Computed values

- AlSb0.1875P0.8125/Al0.5625In0.4375P heterostructure, (001) orientation, at the in-plane lattice constant of GaAs: HSE06+SOC E_c(second layer) - E_c(first layer) 0.259 eV, E_v(first layer) - E_v(second layer) 0.396 eV, computed band gap of the first layer 1.522 eV, computed band gap of the second layer 2.177 eV
- AlB2-type ThNi2(10-10) deposited on tetragonal InGaP2(100) [zincblende (110)]: r²SCAN+rVV10 with HSE06 band edges (remark: this method failed a lab check: a barrier's change between two metals on one substrate) n-type Schottky barrier 0.57 eV, p-type Schottky barrier 1.21 eV